{"compound": "ScHfPt", "space_group": "Pnma", "system": "neutral Pt vacancy, 24-atom cell", "method": "r²SCAN", "mean radial displacement of the defect's first coordination shell (positive outward) [angstrom]": -0.023, "max. displacement of host atoms [angstrom]": 0.422}